[B3LYP-D4/C-PCM with no outer waters] aqueous-phase [Fe(C6H4O2)2(H2O)2]−, distorted octahedral, sextet, ligand bound by 4 phenolic O; ligand, in any protonation state: catecholate: shortest bond length from Fe to the ligand's phenolic O = 1.986 Å, longest bond length from Fe to the ligand's phenolic O = 1.994 Å, shortest bond length from Fe to water = 2.228 Å, longest bond length from Fe to water = 2.234 Å